At the DFT-r2SCAN level, LaZrB4 (P6/mmm) shows a compression modulus of 176 GPa.